Simulation summary

r²SCAN on HSE06 geometries predicts that an Au_Si-N_Si pair in Si (charge -1, spin 1/2, about Cs symmetry, nucleus: Au with 3 Si at 2.36 to 2.38 Å, part of the defect and with the most spin) has a net spin on the atom (in its Voronoi cell) of 0.196 electrons.
ωB97M-V/SMD//B3LYP-D4 with no outer waters predicts that the aqueous species Ru(C2O4)(H2O)4⁺ (octahedral, doublet, ligand bound by 2 carboxyl O; ligand, in any protonation state: oxalate) has a HOMO energy of -9.705 eV, a LUMO energy (may be a diffuse state) of -1.227 eV, a continuum solvation energy of -541.6 kJ/mol and a dipole moment (about the center of mass) of 25.93 D.
r²SCAN+rVV10 gives the reaction HfCl4 → HfCl3* + Cl* at a full inhibitor layer of 1-hexyne (bound by BuCCH → C6H9* + ½ H2; 5.4 per nm²) on bare W(110) (1.48 nm² cell) (remark: not checked against measurements; other bonds change too; the inhibitors move aside, over an unknown barrier) a reaction energy (from the separated reactants to the adsorbed products) of 1.06 eV.
r2SCAN predicts that an H atom (neighbours Ga at 1.65 Å (which has 4 O), In at 2.09 Å (5 O); nearest O at 2.52 and 2.52 Å) at an O vacancy holding one H (charge -1; as H on metal; the missing O was bonded to 3 In and 1 Ga; nearest metals Ga at 2.0 Å, Ga at 2.2 Å, In at 2.3 Å, In at 2.3 Å and In at 2.9 Å) in InGaZnO4 (amorphous) (remark: such values missed their lab check, which had only other elements; a learned potential made the glass; metals trap two of the electrons, and in HSE06 such forms are almost never as stable as charge +1; includes a lasting rearrangement of the glass) has a quadrupole coupling C_Q of ²H of 0.072 MHz and a field-gradient asymmetry η of 0.09.
vdW-DF2 predicts that NMe3 adsorbed on bare RuAl(110) (molecular adsorbate, areal density 1.00 nm⁻²) (remark: the same calculation in r2SCAN+rVV10 missed its lab check) has an adsorption energy (negative if bound) of -0.80 eV.
rev-vdW-DF2 gives HCOOH* + I* -> HCOO* + HI* on Cu (111) (remark: not checked against measurements) a reaction energy (each species adsorbed separately) of 1.23 eV.
r2SCAN gives C on As's site next to interstitial H in zinc-blende GaAs [F-43m] (charge 0, C3v symmetry, local vibrational mode: the highest of 4, mainly a stretch of C-H) a harmonic wavenumber of 2798 cm-1, a harmonic wavenumber (64-site cell, one k-point) of 2832 cm-1, a harmonic wavenumber (D in place of the defect's H) of 2051 cm-1 and a harmonic wavenumber (¹³C in place of ¹²C at the defect's C) of 2790 cm-1.
r2SCAN predicts that a Zn atom (bonded to 4 O; 3.41 Å from the defect) at an O vacancy holding one H (charge +1; as H on metal; the missing O was bonded to 1 In, 2 Ga and 1 Zn; nearest metals Zn at 1.9 Å, In at 2.0 Å, Ga at 2.4 Å, Ga at 2.9 Å and Ga at 3.2 Å) in amorphous In-Ga-Zn oxide (In:Ga:Zn = 1:2:1) (remark: such values missed their lab check; a learned potential made the glass; includes a lasting rearrangement of the glass; the sign means little, as η is near 1) has a quadrupole coupling C_Q of ⁶⁷Zn of 15.6 MHz and a field-gradient asymmetry η of 0.92.
rev-vdW-DF2 gives the reaction SiH(CH3)3* → SiH(CH3)2* + CH3* on Ni(111) (remark: not checked against measurements) a reaction energy (each species adsorbed separately) of -1.08 eV.
LC-ωPBE-D3(BJ)/SMD//B3LYP-D4 predicts that Si–Ge bond oxidation in SiH(OH)2-GeH3 (SiGe model cluster) by aqueous HO2⁻ (1 M etchant, 3 extra explicit solvent waters, competing path to the lowest found, oxidation in multiple steps) (remark: this method missed its lab check; ωB97M-V's barriers for Ge and SiGe are far above those from measured etch rates) has a Gibbs energy barrier at 25 °C (largest rise from the reactants or any minimum reached first) of 58.9 kJ/mol.
transition-state theory on optB88-vdW//r²SCAN+rVV10 predicts that the reaction O-H* + Zr(NMe2)4 → O-Zr(NMe2)3* + HNMe2 (Zr(NMe2)4 = tetrakis(dimethylamido)zirconium) at a full inhibitor layer of acetic acid (bound by AcOH + OH* → C2H3O2* + H2O; 3.4 per nm²) on amorphous SiO2 with 4.1 OH per nm² (1.45 nm² cell, gas at 10 Pa) (remark: not checked against measurements; from a constrained structure, not a true saddle; one patch of a glass that a learned potential made; the slab has a lower form; with estimated vibrations) has a log10 of the net rate per site in s⁻¹, ignoring competing reactions (150 °C) of -3.7, a log10 of the net rate per site in s⁻¹, ignoring competing reactions (250 °C) of -4.0 and a log10 of the net rate per site in s⁻¹, ignoring competing reactions (350 °C) of -4.2.
r2SCAN predicts that a Ga atom (bonded to 4 O; 3.89 Å from the defect) at interstitial H (charge -1; as a hydroxyl; nearest metals Zn at 2.2 Å, Zn at 2.3 Å, In at 2.5 Å, Zn at 2.7 Å and Zn at 2.9 Å) in amorphous In-Ga-Zn oxide (In:Ga:Zn = 1:1:4) (remark: such values missed their lab check; a learned potential made the glass; metals trap two of the electrons, and in HSE06 such forms are almost never as stable as charge +1; includes a lasting rearrangement of the glass) has a quadrupole coupling C_Q of ⁷¹Ga of 14.6 MHz and a field-gradient asymmetry η of 0.87.